Computed values

Ge(100)-(2×1) with one OH and one H per dimer, all OH on the same side of the dimer row, reaction O-H* + AlCl3 → O-AlCl2* + HCl (first ligand exchange), cell cross-section 1.28 nm² parallel to the surface
functional: HSE06-D3(BJ)//r2SCAN+rVV10
remark: not checked against measurements
binding energy before reaction (negative if bound): -2.43 eV
energy change on going from the separated reactants to the separated products: -1.29 eV
reaction energy to the adsorbed product state, referenced to the separated reactants, before desorption: -1.54 eV
desorption energy E_des (gaseous product): 0.25 eV